trigonal Nb₃Sn₂V₄ (P-3m1, #164), (11-20) surface, 4.5 Å slab; PET-MAD-S 1.6 (machine-learned potential); surface energy per unit area: 1.99 J m-2
trigonal Au₂Cu₃InSn₆ (P-3m1, #164), (10-10) surface, 11.2 Å slab; GGA-PBEsol; surface energy per unit area: 0.67 J m-2
cubic InScYZn (F-43m, #216), (110) surface, 7.5 Å slab; DFT-LDA (remark: doubtful: it includes the strain energy of another functional's geometry); surface energy per unit area: 1.27 J m-2
Ta4Co5 (I4/mmm), (100) surface, 8.0 Å film; SevenNet-0 (machine-learned potential); surface energy per unit area: 2.90 J m-2
Mn2CrCGe (I4/mcm), (100) surface, 5.2 Å film; r²SCAN (remark: doubtful: it includes the strain energy of another functional's geometry); surface energy per unit area: 1.65 J m-2
tetragonal PScTi (P4/nmm, #129), (100) surface, 13.0 Å slab; PET-OMAD-S (machine-learned potential); surface energy per unit area: 1.79 J m-2
monoclinic C₆Nb₂Sc₃Ta (C2/m, #12), (010) surface, 14.3 Å slab; PET-MAD-S 1.6 (machine-learned potential); surface energy per unit area: 3.13 J m-2
ZrMoSi (Pnma), (010) surface, 7.0 Å film; r²SCAN; surface energy per unit area: 2.59 J m-2
cubic NZr, (001) surface, 9.1 Å slab; AM05; surface energy per unit area: 1.68 J m-2
Au3Cu2 (I4/mmm), (110) surface, 6.0 Å film; BEEF-vdW (remark: doubtful: it includes the strain energy of another functional's geometry); surface energy per unit area: 0.99 J m-2 [measured: Cu0.4Au0.6 (alloy): mean surface energy 0.91 J/m² (1123 K)]
W2Al5 (P4/mbm), (100) surface, 13.7 Å film; MS0 (remark: doubtful: it includes the strain energy of another functional's geometry); surface energy per unit area: 2.18 J m-2
Cs2SnBrI3 (Immm), (100) surface, 14.4 Å film; r2SCAN+D3(BJ) (remark: doubtful: the k-mesh, or the interpolation on it, may be too coarse); surface energy per unit area: 0.13 J m-2
orthorhombic Ca₂IrPdZn (Imm2, #44), (100) surface, 6.2 Å slab; HSE (remark: doubtful: it includes the strain energy of another functional's geometry); surface energy per unit area: 1.15 J m-2
tetragonal CaCu₄P₂ (P4₂/mnm, #136), (001) surface, 9.4 Å slab; PET-OMAD-S (machine-learned potential); surface energy per unit area: 1.21 J m-2
tetragonal Ag₅CaLa₄ (P4/mmm, #123), (110) surface, 10.5 Å slab; BLYP (remark: doubtful: it includes the strain energy of another functional's geometry); surface energy per unit area: 0.64 J m-2
orthorhombic CuSc₂Y (Cmcm, #63), (110) surface, 8.5 Å slab; mBEEF (remark: doubtful: it includes the strain energy of another functional's geometry); surface energy per unit area: 1.35 J m-2
tetragonal FrInO₂ (I-42d, #122), (110) surface, 15.7 Å slab; MS-PBEl (remark: doubtful: it includes the strain energy of another functional's geometry); surface energy per unit area: 0.56 J m-2
tetragonal CaPZr (P4/nmm, #129), (100) surface, 18.5 Å slab; HSE (remark: doubtful: it includes the strain energy of another functional's geometry); surface energy per unit area: 1.24 J m-2
orthorhombic RhSn₄ (Ccce, #68), (110) surface, 5.5 Å slab; PET-OMAD-S (machine-learned potential) (remark: doubtful); surface energy per unit area: 0.54 J m-2
rhombohedral AlBaPdZn (R3m, #160), (11-20) surface, 6.5 Å slab; DFT-LDA (remark: doubtful: it includes the strain energy of another functional's geometry); surface energy per unit area: 0.88 J m-2
Y2Sc4Sn3O2 (I4/mmm), (101) surface, 8.5 Å film; r2SCAN+D3(BJ); surface energy per unit area: 1.40 J m-2
rhombohedral Sc₂SeSi (R-3m, #166), (11-20) surface, 5.7 Å slab; r²SCAN; surface energy per unit area: 1.48 J m-2
tetragonal FeTi₂ (I4/mmm, #139), (110) surface, 8.3 Å slab; rMS-RPBEl (remark: doubtful: it includes the strain energy of another functional's geometry); surface energy per unit area: 2.08 J m-2
tetragonal Ag₄PdZn₅ (P4/mmm, #123), (101) surface, 9.1 Å slab; MACE-MPA-0 (machine-learned potential); surface energy per unit area: 0.99 J m-2